Task: estimate the HISS result for O_i in a melt-quenched a-InGaZnO4 model, dT/dt = -3 K/ps during the quench (at a site where it rests at charge 0 as a peroxide ion, with O bonded to Zn at 2.08 Å, Ga at 2.20 Å, Zn at 2.21 Å, and O bonded to Ga at 1.93 Å, In at 2.20 Å) (remark: a learned potential made the glass; not checked against measurements, and a related check on crystals missed; one site in one model; includes a lasting rearrangement of the glass).
Answer: transition level below conduction band (0/-2) 1.44 eV and transition level above valence band (0/-2) 1.95 eV

Task: estimate the r2SCAN meta-GGA result for N on O's site in amorphous Ga-Zn oxide (Ga:Zn = 1:1) (at an O site originally bonded to Ga at 1.85 Å, Ga at 1.86 Å, Ga at 1.87 Å) (remark: a learned potential made the glass; not checked against measurements, and a related check on crystals missed; the RPA puts such levels lower in energy; one site in one model).
Answer: transition level below conduction band (+1/-1) 1.12 eV